Simulation summary

We ran DFT-LDA on Ga2NP [P3m1] (external pressure of 1.5 GPa) and found that its volume is 14.9 Å³ per atom.
When Ba2TiSnO6 [Fm-3m] ((110) in-plane biaxial strain of +2.25%) is calculated with rigid-ion Morse (force field), the volume is 13.8 Å³ per atom.